Calculated properties

| Crystal | System | Method | Remark | Result |
|---|---|---|---|---|
| amorphous SiO₂ with 4.1 OH/nm² | band of the rock of CH3 bonded to N (the 2nd highest in wavenumber of 3 such; 3 modes per cell) at the reacting site before the step O-H* + O-Hf(C5H5)(NMe2)2* → (O)2Hf(C5H5)(NMe2)* + HNMe2 (earlier: HfCp(NMe2)3 binds at O-H and loses NMe2 as HNMe2), 1.5 nm² surface cell | rev-vdW-DF2 | not checked against measurements; one small patch, and a learned potential made the glass | out-of-plane IR intensity per cell 14 km/mol |
| a-InGaZnO₄ (cooling rate 3 K/ps) | O atom (bonded to 3 In and 1 Zn; 2.95 Å from the defect) at interstitial H (charge -1; as a hydroxyl; nearest metals Zn at 2.5 Å, Ga at 2.7 Å, Ga at 2.8 Å, Zn at 2.8 Å and In at 2.9 Å) | r2SCAN | such values missed their lab check; a learned potential made the glass; metals trap two of the electrons, and in HSE06 such forms are almost never as stable as charge +1; the sign means little, as η is near 1 | electric quadrupole coupling constant C_Q of the O-17 nucleus 1.39 MHz; quadrupole asymmetry parameter η 1 |
| bare Ru(0001) | reaction Ru(tmm)(CO)3 → Ru(tmm)(CO)2* + CO* (Ru(tmm)(CO)3 = tricarbonyl(trimethylenemethane)ruthenium) at a full inhibitor layer of HCOOH (bound by HCOOH → CHO2* + ½ H2; 7.6 per nm²), 1.57 nm² cell | r2SCAN+rVV10 | not checked against measurements; the inhibitors move aside, over an unknown barrier | TS energy relative to separated reactants 1.70 eV; energy barrier with respect to the adsorbed state 2.31 eV; ΔE_TS, inhibited minus uninhibited surface, each at its best site 5.64 eV; energy change of reaction from isolated reactants to adsorbed products -0.05 eV |